{"compound": "La8Ag2Ga", "space_group": "C2/m", "method": "DFT-r2SCAN", "field gradient Vzz (Ag) [×10²¹ V/m²]": 7.25, "field gradient's asymmetry (Ag)": 0.88, "field gradient Vzz (Ga) [×10²¹ V/m²]": -4.30, "field gradient's asymmetry (Ga)": 0.76, "quadrupole coupling size (Ga) [MHz]": 17.8, "highest NQR line (Ga) [MHz]": 9.70}
{"compound": "Zr2Fe3Ru", "space_group": "P63/mmc", "method": "DFT-r2SCAN", "field gradient Vzz (Zr) [×10²¹ V/m²]": 0.21, "field gradient's asymmetry (Zr)": 0.00, "quadrupole coupling size (Zr) [MHz]": 0.909, "highest NQR line (Zr) [MHz]": 0.273, "field gradient Vzz (Fe) [×10²¹ V/m²]": -3.61, "field gradient's asymmetry (Fe)": 0.67}
{"compound": "Cs2MnBr5", "space_group": "P4/mmm", "method": "r2SCAN+U+rVV10", "field gradient Vzz (Cs) [×10²¹ V/m²]": 7.05, "field gradient's asymmetry (Cs)": 0.00, "quadrupole coupling size (Cs) [MHz]": 0.585, "highest NQR line (Cs) [MHz]": 0.125, "field gradient Vzz (Mn) [×10²¹ V/m²]": -1.39, "field gradient's asymmetry (Mn)": 0.00}
{"compound": "Sr2Au4Zn2Ga", "space_group": "I4/mmm", "method": "DFT-r2SCAN", "field gradient Vzz (Sr) [×10²¹ V/m²]": -0.93, "field gradient's asymmetry (Sr)": 0.00, "quadrupole coupling size (Sr) [MHz]": 6.89, "highest NQR line (Sr) [MHz]": 1.15, "field gradient Vzz (Zn) [×10²¹ V/m²]": 0.23, "field gradient's asymmetry (Zn)": 0.00}